Simulation summary

In3AlN4 in I-42m / r2SCAN / enthalpy of formation -0.45 eV/atom
YIr3Si2 in Imma / r2SCAN / enthalpy of formation -1.04 eV/atom
MgSiF6 in I4/m / r²SCAN0 / enthalpy of formation -3.73 eV/atom
Sc4Pt7Ga6 in Im-3m / r2SCAN / enthalpy of formation -1.09 eV/atom
Na2RuTaO6 in R-3 / r2SCAN / enthalpy of formation -2.14 eV/atom
BaZnSi2O6 in I4/m / PBE / enthalpy of formation -2.58 eV/atom
CaNi6 in I4/mmm / r2SCAN / enthalpy of formation 0.04 eV/atom
LiCaRh4B4 in F222 / r2SCAN / enthalpy of formation -0.54 eV/atom
CsLi2TaS4 in I-42m / r2SCAN / enthalpy of formation -1.38 eV/atom
TaW4IrB2 in I4/mcm / PBE / enthalpy of formation -0.22 eV/atom
UMgGa in P-62m / r2SCAN / enthalpy of formation -0.15 eV/atom
DyAgSb2 in P4/nmm / r2SCAN / enthalpy of formation -0.70 eV/atom
HfMoSn4 in I4/mcm / r2SCAN / enthalpy of formation -0.10 eV/atom
NdTl in Cmcm / PBE / enthalpy of formation -0.35 eV/atom
W2Os5B4 in R-3m / PBE / enthalpy of formation -0.14 eV/atom
LuOF in P4/nmm / r2SCAN / enthalpy of formation -4.11 eV/atom
HfFeP in P-62m, no spin / r2SCAN / enthalpy of formation -0.86 eV/atom
Bi4Th3O11I2 in Cm / r²SCAN+rVV10 / enthalpy of formation -2.55 eV/atom
Ba2TaMoO6 in P-3m1 / r2SCAN / enthalpy of formation -2.94 eV/atom
TlCuFe2S4 in Cm / r2SCAN / enthalpy of formation -0.50 eV/atom
BaMgO2 in R-3m / PBE / enthalpy of formation -2.27 eV/atom
AgAl(SO4)2 in C2/m / r2SCAN / enthalpy of formation -1.71 eV/atom
Cu5V2O10 in C2/m / r2SCAN / enthalpy of formation -1.45 eV/atom
Cs2O3(ClO4) in Amm2 / r2SCAN / enthalpy of formation -0.71 eV/atom